[r2SCAN + Landauer transport] substitutional Ni on Al sites at the Σ3 (112)[1-10] STGB in CsCl-structured NiAl, 1.24 solute atoms per nm² (remark: this method missed its lab check on pure metals' clean boundaries; may not be converged): additional specific resistance due to the solute = 0.062 fΩ m², AR = 0.353 fΩ m², average electron reflection coefficient = 27.0 %, Landauer conductance per unit cross-sectional area = 0.7646 ×10¹⁵ S/m²
[r2SCAN + Landauer transport] Si at the Σ3 (111)[1-10] symmetric tilt grain boundary (coherent twin) in fcc Ir, substituting for Ir, 3.12 solute atoms per nm² (remark: this method missed its lab check on pure metals' clean boundaries; may not be converged): additional specific resistance due to the solute = 0.305 fΩ m², AR = 0.403 fΩ m², average electron reflection coefficient = 43.2 %, Landauer conductance per unit cross-sectional area = 1.072 ×10¹⁵ S/m²
[r2SCAN + Landauer transport] silicon at the symmetric [-111] tilt boundary Σ7 (321) of bcc molybdenum, substituting for Mo, 5.38 solute atoms per nm² (remark: this method missed its lab check on pure metals' clean boundaries; the solute changed the boundary's structure; may not be converged): additional specific resistance due to the solute = 0.452 fΩ m², AR = 1.22 fΩ m², average electron reflection coefficient = 59.2 %, Landauer conductance per unit cross-sectional area = 0.4858 ×10¹⁵ S/m²
[PBEsol + Landauer transport] high-Σ asymmetric grain boundary in fcc Cu (Σ75, 52.2°, planes (3 -4 0)/(2 -11 10)) with interstitial S, site ranked 1 of 62 from the most stable by a learned potential, 1.04 solute atoms per nm² (remark: the same calculation in r2SCAN missed its lab check on pure metals' clean boundaries; the solute changed the boundary's structure): additional specific resistance due to the solute = 0.106 fΩ m², AR = 0.301 fΩ m², average electron reflection coefficient = 26.0 %, Landauer conductance per unit cross-sectional area = 0.8647 ×10¹⁵ S/m²
[LAK + Landauer transport] substitutional Ti on Ru sites at the Σ3 (112)[1-10] STGB in CsCl-structured RuAl, 1.15 solute atoms per nm² (remark: the same calculation in r2SCAN missed its lab check on pure metals' clean boundaries; may not be converged): additional specific resistance due to the solute = 0.237 fΩ m², AR = 0.934 fΩ m², average electron reflection coefficient = 56.0 %, Landauer conductance per unit cross-sectional area = 0.5997 ×10¹⁵ S/m²
[PBEsol + Landauer transport] Co at the (11-21)[1-100] symmetric tilt grain boundary in hcp Ru, substituting for Ru, 2.39 solute atoms per nm² (remark: the same calculation in r2SCAN missed its lab check on pure metals' clean boundaries; what a magnetic solute adds depends strongly on the functional; the functionals differ on the solute's moment; may not be converged): additional specific resistance due to the solute = 0.032 fΩ m², AR = 0.430 fΩ m², average electron reflection coefficient = 40.1 %, Landauer conductance per unit cross-sectional area = 0.9343 ×10¹⁵ S/m²
[r2SCAN + Landauer transport] C11b MoSi2 bicrystal with Ti-for-Si substitution at its (112)[1-10] symmetric tilt boundary, 1.22 solute atoms per nm² (remark: this method missed its lab check on pure metals' clean boundaries; may not be converged; sensitive to the cell, as the crystal has few channels): additional specific resistance due to the solute = -1.9 fΩ m², AR = 12.9 fΩ m², average electron reflection coefficient = 62.6 %, Landauer conductance per unit cross-sectional area = 0.04854 ×10¹⁵ S/m²
[PBEsol + Landauer transport] Ag-for-Si substitution at the (110) twin boundary of MnP-structure NiSi, 1.47 solute atoms per nm² (remark: the same calculation in r2SCAN missed its lab check on pure metals' clean boundaries; may not be converged): additional specific resistance due to the solute = 0.15 fΩ m², AR = 1.30 fΩ m², average electron reflection coefficient = 44.5 %, Landauer conductance per unit cross-sectional area = 0.3426 ×10¹⁵ S/m²